DFT results

Within r2SCAN, Co5Ga (C2/m) is found to have a ρ_calc of 8.93 g/cm³, an energy above the lowest-energy combination of other phases of 41 meV/atom, an E_coh of 4.43 eV/atom and a density of states at the Fermi level of 0.71 per eV per atom.
Within r2SCAN, a (10-13)-oriented surface of Ce3Al4Si6 (P-3m1) is found to have a r2SCAN-calculated energy of nondissociative adsorption of H2 of -0.15 eV.
A neutral missing Sc atom in SrSc4Pt5 (P4/mmm) (Sc-rich limit) was studied in r2SCAN, where its energy of formation equals 2.8 eV.
Within RPBE, a (10-14)-oriented surface of ordered Hf0.5Ti0.5C (R-3m) (remark: on (10−14), next to C and Hf) is found to have a final-state energy EFS for N2 dissociation (adjacent fragments, RPBE) of -0.21 eV.
Within r2SCAN, AgZn2Al (Pmm2) is found to have a volume per atom of 15 Å^3/atom.
ordered InSb0.5As0.5 (I-42d) was studied in r2SCAN+rVV10, where its volume per atom equals 31 Å^3/atom.
Ca2Bi (I4/mmm) was studied in r2SCAN+rVV10, where its magnetization M equals 0.0 μB per atom.
PrYAl6 (P-6m2) was studied in r2SCAN, where its volume per atom equals 21 Å^3/atom.
Y on Si's site in SrSiO3 (Pm-3m) was studied in r2SCAN, against HSE06's band edges, where its acceptor level above the VBM equals 0.72 eV and its depth ΔE of the deepest defect level from the closer of Ec and Ev equals 0.72 eV.
A (010)-oriented surface of ordered Mg0.4Zn0.6Se0.2S0.8 (Cm) was studied in r2SCAN, where its specific surface energy equals 0.6 J/m2.
ZrTiNbN4 (Amm2) was studied in r2SCAN, where its volume per atom equals 11 Å^3/atom.
GdV2O4 (Pnma) was studied in r2SCAN+rVV10, where its weighted surface energy of the Wulff shape equals 1.81 J/m2, its relative area of the most exposed facet family in the Wulff construction equals 29 %, its flatness of the crystal's equilibrium form equals 1.03, its elongation of the Wulff shape equals 1.03, its equilibrium crystal shape (ECS) sphericity Ψ equals 0.945 and its E_form (5 nm NP) equals -2.837 eV/atom.